PBE0-D3(BJ) predicts that the gas-phase reaction HfCl3(OMe) → HfHCl3 + HCHO (remark: not checked against measurements; the saddle lies below the separated products) has a single-step enthalpy barrier at 298 K of 259.0 kJ mol⁻¹ and a ΔS^‡ for one step at 298 K, 1 bar of 3 J/(mol K).
r2SCAN+rVV10 predicts that one Rh atom on free-standing graphene with a four-atom hole (one C and its three neighbours) (where it lands) (remark: the spin state depends on the k-mesh) has a Rh magnetic moment (Hirshfeld) of 0.00 μB and a total magnetic moment of 0 μB.
harmonic transition-state theory on RPBE//rev-vdW-DF2 gives the reaction CH$_3$CH(OH)CH$_2$NCH$_2$(a) → CH$_3$CH(O)CH$_2$NCH$_2$(a) + H(a) on δ-Ni$_2$Si(100), Ni termination, b < a < c axis convention a base-10 logarithm of the forward reaction rate constant in s⁻¹ at 200 °C of 0.6, a base-10 logarithm of the forward reaction rate constant in s⁻¹ at 300 °C of 2.5, a base-10 logarithm of the forward reaction rate constant in s⁻¹ at 400 °C of 3.9, a 300 °C reverse rate constant per site at unit coverages, log10(k/s⁻¹) of -0.6 and a log10 γ at 300 °C, γ = reaction probability per gas-surface collision of -9.7.
r2SCAN with semicore states gives an O atom (bonded to 4 Zn at 1.92 to 2.10 Å) in amorphous In-Zn mixed oxide with a molar In-to-Zn ratio of 1:5 (undefected host, quenched structure no. 2) (remark: such values missed their lab check; a learned potential made the glass) a NQCC C_Q for ¹⁷O of 0.84 MHz.
scalar-relativistic LDA predicts that the isolated neutral C–As diatomic system (most stable electronic state found, E = 0 for the dissociated atoms) (remark: not checked against measurements) has an interatomic potential at 0.4 Å of 808.7 eV, an interatomic potential at 0.45 Å of 573.8 eV, an interatomic potential at 0.5 Å of 415.1 eV, an interatomic potential at 0.6 Å of 230.6 eV, an interatomic potential at 0.7 Å of 136.6 eV and an interatomic potential at 0.8 Å of 83.44 eV.
r2SCAN gives a single interstitial Si atom in a-W$_2$C (initially placed in the largest voids and relaxed, averaged over sites) (remark: a learned potential made the glass) a net atomic charge of Si at its resting site from Bader analysis of 0.33 e, an atoms-in-molecules (AIM) volume of Si at its stable site of 11.2 Å3, a local magnetic moment of Si in the relaxed position of 0.0 μB and a nearest-neighbor distance of Si in the relaxed structure of 2.10 Å.
RPBE//rev-vdW-DF2 predicts that the reaction Ni(CO)4* → Ni(CO)3* + CO* on Al/Ni-terminated NiAl(110) precovered with 2.1 C2H5 per nm² (surface cell area 0.94 nm²) (remark: no saddle was found on the path; it binds differently on the clean surface; the top lies below the separated reactants or products) has an E$_{max}$(covered) − E$_{max}$(clean) along the proposed path, each referenced to the gas of -0.83 eV.
r2SCAN gives a self-supporting film (orientation (001), thickness 1.17 nm) of tetragonal MoSi$_2$ in I4/mmm (9-atomic-layer slab, both surfaces Si-terminated, unrelaxed spacing of 1.29 Å to the subsurface Mo layer, ordered Cl adlayer (9.7 atoms/nm²) on the top surface, T = 300 K, transport along [110]) (remark: not checked against measurements; the adsorbed atoms are so close that they probably repel and overlap) a ballistic conductance per unit width for a Fermi level shift of -0.2 eV of 5.82 G₀/nm, a ballistic conductance per unit width for a Fermi level shift of -0.1 eV of 5.45 G₀/nm, a ballistic conductance per unit width for a Fermi level shift of +0.1 eV of 5.39 G₀/nm and a ballistic conductance per unit width for a Fermi level shift of +0.2 eV of 5.53 G₀/nm.
HSE06 on r2SCAN+rVV10 geometries predicts that SnS-structured monolayer SnTe (biaxial strain of +4%, optimized from a polar starting geometry) (remark: not checked against measurements) has a valence band maximum relative to the vacuum above (at 0.76 of the way from Γ to X) of -4.865 eV and a conduction band minimum relative to the vacuum above (at 0.80 of the way from Γ to X) of -3.441 eV.
CCSD(T)//ωB97X-D3(BJ) gives the splitting of a free MoHCl$_2$ molecule into neutral MoHCl and Cl fragments (remark: not checked against measurements) a bond dissociation energy at 0 K of 3.92 eV.
optB88-vdW//rev-vdW-DF2 predicts that MeCpH adsorbed on Rh(111) (MeCpH: 1-methylcyclopentadiene) (remark: the same calculation in rev-vdW-DF2 missed its lab check) has an adsorbate binding energy (negative = attractive) of -2.29 eV and an E$_{form}$ using CH$_4$ gas and H$_2$ gas as references of 4.16 eV.
ωB97M-V/C-PCM//B3LYP-D4 predicts that the splitting of the Si–O linkage of Si(NH$_2$)$_2$(OH)-OSiH$_3$ (a molecular model of silicon oxynitride) by the OH⁻ anion in aqueous media (associative pathway, 3 additional explicit waters, etchant concentration 1 mol/L) (remark: this method missed its lab check; the change with temperature is unreliable) has a per-bond log10 TST rate (rate in s⁻¹) for 1 M etchant at T = 80 °C of 4.4.
RPBE//rev-vdW-DF2 predicts that N$_2$O* → N$_2$* + O* on Ru(0001) (remark: not checked against measurements) has a Δ$_r$E for separately adsorbed species of -3.04 eV.
B3LYP-D4/C-PCM gives the first transition state in the aqueous oxidation of the Si-Si bond of Si(OSiH3)(SiH3)2-SiH3 (a cluster model of silicon under its native oxide) by H2O2 (3 further explicit waters, etchant at 1 mol/L, multistep oxidation; at this point: Si-O forms and 2 H transfers) a r(Si–Si_leaving) of 2.355 Å, an imaginary frequency magnitude of 463 cm^-1, a Si-O distance (forming bond) of 2.018 Å and a bond angle between the attacking and departing groups of 85 °.
r2SCAN+rVV10 predicts that the reaction C6H6N* + H2 → aniline + H* at a full inhibitor layer of aniline (bound by aniline → C6H6N* + ½ H2; 2.0 per nm²) on clean W(110) (1.48 nm² supercell) (remark: this method missed its lab check on layers' densities and losses) has a reaction energy from the separated reactants to the adsorbed products of -1.12 eV, a reaction energy between isolated reactants and isolated products of 2.09 eV, a reaction energy from the separated reactants to the separated products, with the surface annealed of 1.97 eV and a desorption energy of the gaseous by-product of 3.21 eV.
HSE06 gives the $\mathrm{Ge_{Zr}}$ defect in monoclinic ZrO$_2$ in P2$_1$/c (charge -1, spin 1/2, about C1 symmetry, nucleus: O with 3 Zr at 2.10 to 2.20 Å, 2.47 Å from the atom with the most spin) (remark: this charge is never the stable one) an integrated p spin density inside the atomic PAW sphere of 0.037 electrons.
LAK on r2SCAN geometries gives a Zn atom (neighbours O at 1.85, 1.88, 1.92 and 2.47 Å; nearest metal Ga at 2.94 Å; 3.18 Å from the defect) at interstitial H (charge +1; as a hydroxyl; nearest metals Ga at 2.4 Å, In at 2.7 Å, Zn at 2.9 Å, In at 2.9 Å and Zn at 3.2 Å) in a-InGaZnO$_4$ at a low density of 4.75 g/cm³ (remark: such values missed their lab check; a learned potential made the glass) a ⁶⁷Zn quadrupole coupling C_Q (eQV_zz/h) of 53.4 MHz and an EFG asymmetry parameter η of 0.28.
r2SCAN+rVV10 gives Ti(OiPr)4 adsorbed on bare α-Al2O3(0001) (coverage 0.73 per nm², intact) a distortion energy of the surface on adsorption of 1.63 eV, a molecular deformation energy on adsorption of 3.86 eV, a ΔE$_{int}$ of the deformed adsorbate and slab of -10.79 eV and a nonlocal correlation contribution to the adsorption energy (dispersion) of -1.14 eV.
rev-vdW-DF2//r2SCAN+rVV10 predicts that the etch step (*C)3Si(OH) + HF(g) + H2O(g) → (*C)3SiF + H2O(g) + H2O(g) (HF replacing OH, with H2O as the proton's relay) on 4H-SiC(0001) with one OH bonded to every surface silicon atom (0.98 nm² surface cell) (remark: not checked against measurements; on the hexagonally stacked one of this polytype's two terraces) has a total binding energy of the two coadsorbed reactants relative to the free molecules and surface (negative if bound) of -0.96 eV, a ΔE$_{rxn}$ with reactants and products at infinite separation of -0.12 eV, an energy change on forming the adsorbed products from the separated reactants of -1.13 eV and a ΔE$_{des}$ for removal of both gas-phase products of 1.02 eV.
r2SCAN+rVV10 gives a free-standing (001) slab of tetragonal (P42/nmc) HfO$_2$ with 6 cation layers (top and bottom surfaces each with 2 NH$_3$ added per 25 Å², Miller indices of the 3.6 × 3.6 × 5.2 Å cell) (remark: not checked against measurements; it may have no barrier to the lower form; sensitive to the arrangement of H; only metastable; the k-mesh can miss a band edge) an IP (average of both sides) of 4.33 eV.
scalar-relativistic r2SCAN predicts that the isolated neutral He–Ag diatomic system (most stable electronic state found, E = 0 for the dissociated atoms) (remark: not checked against measurements) has an interatomic potential at 2.2 Å of 0.252 eV, an interatomic potential at 2.4 Å of 0.151 eV, an interatomic potential at 2.6 Å of 0.092 eV and an interatomic potential at 2.8 Å of 0.056 eV.
ωB97X-D3(BJ) gives gaseous Zn(NiPr2)⁺ (triplet, cation of: (diisopropylamido)zinc) (remark: a ground state's spin is unsure; the ion is at best metastable) a Zn-N internuclear distance of 2.042 Å.
r2SCAN predicts that an H on metal at an O vacancy holding one H (charge -1; with two electrons trapped on metals) in amorphous In-Zn mixed oxide with a molar In-to-Zn ratio of 1:3 (remark: such values missed their lab check, which had only other elements; a learned potential made the glass; most sites may ionize in a larger cell; some sites include a lasting rearrangement of the glass; most sites are probably less stable than at charge +1) has a mean abs(C_Q) for ²H over 9 sites of 0.065 MHz, a min abs(C_Q) for ²H over 9 sites of 0.041 MHz, a max. absolute ²H QCC (C_Q, 9 sites) of 0.082 MHz, a variability (1 SD) in the magnitude of the ²H QCC (C_Q) across 9 sites of 0.013 MHz, a size of the quadrupole coupling C_Q of ²H (mean over the 4 sites where it's bonded to 1 In and 1 Zn) of 0.070 MHz and a size of the quadrupole coupling C_Q of ²H (mean over the 4 sites where it's bonded to 2 Zn) of 0.062 MHz.
r2SCAN-D4//ωB97X-D3(BJ) gives the gas-phase adduct of RhCl(CO)$_2$ with SiH$_2$Cl$_2$ preceding the silylation step that forms Rh(SiHCl$_2$)(CO)$_2$ and HCl (in the singlet electronic state) (remark: not checked against measurements) an enthalpy relative to the separated reactants at 298 K of -77.6 kJ mol⁻¹.
transition-state theory on r2SCAN+rVV10 predicts that a Cu self-adatom on Cu(100) with 25 at.% Pt in the outermost layer (remark: not checked against measurements; the added element's arrangement is assumed; the prefactor is assumed, and may be tenfold off) has an exchange rate per path with a surface atom at 25 °C of 1.9e-05 s⁻¹, an exchange rate per path with a surface atom at 100 °C of 0.057 s⁻¹, an exchange rate per path with a surface atom at 250 °C of 520 s⁻¹ and an exchange rate per path with a surface atom at 400 °C of 80000 s⁻¹.
one-shot HSE06 on r2SCAN+rVV10 orbitals and geometries gives a free-standing (100) film of 6 cation layers cut from β (C2/m) Ga2O3 (indexed on a 12.2 × 3.0 × 5.8 Å cell, 2×1 cell, with 4 H2O taken up on each face per 35 Å² cell) (remark: not checked against measurements; some molecules are loosely bound and turn easily; sensitive to the arrangement of H; the k-mesh can miss a band edge) an EA (bulk band edge, mean of both faces) of 3.45 eV.
LAK ΔSCF on r2SCAN geometries predicts that a Ga atom (with a share of the trapped electrons; neighbours O at 1.88, 1.90 and 1.96 Å; nearest metal Ga at 2.43 Å; 3.1 Å from the defect) at interstitial H (charge -1; as a hydroxyl; nearest metals Ga at 2.4 Å, In at 2.6 Å, Ga at 2.9 Å, Ga at 3.0 Å and Ga at 3.1 Å) in amorphous In-Ga mixed oxide with a molar In-to-Ga ratio of 1:1 (remark: not checked against measurements; a learned potential made the glass; metals trap two of the electrons, and in HSE06 such forms are almost never as stable as charge +1; includes a lasting rearrangement of the glass; without the cell's charged background, about 0.2 eV higher per unit of positive charge) has a Ga 2p core-level binding energy shift relative to the Ga average in the defect-free film of -0.43 eV.
PBE0-D3(BJ)//ωB97X-D3(BJ) gives the gas-phase ion-pair formation e⁻ + TiCpCl3 → TiCpCl2⁺ + Cl⁻ + e⁻ (remark: not checked against measurements) a thermodynamic energy threshold E$_{thr}$ at 0 K of 7.76 eV.
r2SCAN predicts that a single N atom inserted into amorphous Ti$_{37}$Al$_{27}$C$_{36}$ (in one cell, at the most stable site, with nearby atoms Al 1.95, Ti 2.04, Ti 2.07, Ti 2.16, Ti 2.23, Ti 2.50 Å away) (remark: a learned potential made the glass) has a lowest of the three normal-mode frequencies of nitrogen in a rigid host of 400 cm^-1, a median of the three nitrogen vibration frequencies in the frozen-host approximation of 467 cm^-1 and a vibrational frequency ν$_{max}$ of N (highest of 3 modes, fixed host) of 550 cm^-1.
HSE06 on r2SCAN geometries predicts that an O atom (bonded to 2 In and 1 Ga at 1.84 to 2.23 Å) in amorphous In-Ga-Zn oxide (In:Ga:Zn = 2:2:1) (defect-free, quenched sample 8) (remark: such values missed their lab check; a learned potential made the glass) has a NQCC C_Q for ¹⁷O of 3.23 MHz.
r2SCAN-D4//ωB97X-D3(BJ) gives the reactant adduct in the vapor-phase ligand-exchange step Ir(CH$_2$CHCH$_2$)(CO)$_3$ + Al(CH$_3$)$_3$ → Ir(CH$_3$)(CO)$_3$ + Al(CH$_2$CHCH$_2$)(CH$_3$)$_2$ (in the singlet electronic state) (remark: not checked against measurements) an enthalpy relative to the separated reactants at 298 K of -37.1 kJ mol⁻¹.
HSE06-D3//r2SCAN+rVV10 gives BMe3 adsorbed on β-Si3N4(0001) with 6.0 NH2 and 6.0 NH per nm² (coverage 0.67 per nm², intact) (remark: not checked against measurements) an electronic adsorption energy ΔE$_{ads}$, exothermic negative of -0.96 eV.